First-principles data

With HSE, we obtain for the strontium lanthanum platinum oxide SrLa2PtO5 (space group P4/mbm, no. 127) a computed lowest direct bandgap of 4.16 eV, a computed band gap in the presence of spin-orbit coupling of 3.66 eV and a computed direct band gap with SOC of 3.87 eV. Calculations on intermetallic Mg3AuIn (space group C2/m, no. 12) with r²SCAN yield an Au 5d orbital occupancy per atom of 9.8, an occupied Au 5d band centre relative to EF of -5.34 eV, an In 5s orbital occupancy per atom of 1.6, an occupied In 5s band centre relative to EF of -5.73 eV, an In 5p orbital occupancy per atom of 3.3 and an occupied In 5p band centre relative to EF of -2.57 eV. With r²SCAN, we obtain for BaSrCuGe2Si (space group Fmmm, no. 69) an electric field gradient Vzz at Ge of 5.42 ×10²¹ V/m², a Ge quadrupolar asymmetry parameter ηQ of 0.15, a Ge quadrupolar coupling magnitude of 25.7 MHz, a highest Ge NQR frequency of 4.27 MHz, an electric field gradient Vzz at Si of 2.57 ×10²¹ V/m² and a Si quadrupolar asymmetry parameter ηQ of 0.46. With r²SCAN, we obtain for the yttrium rhodium phosphide YRh3P (space group I4mm, no. 107) an ωp of 3.53 eV, a vF,rms of 4.31 ×10⁵ m/s, a ρλ of 17.6 ×10⁻¹⁶ Ω m², a smallest intraband plasma frequency of 3.49 eV, a Drude plasma energy (maximum over directions) of 3.61 eV and an electrical resistivity times electron mean free path (ρ·λ) for transport along the best axis of 16.9 ×10⁻¹⁶ Ω m².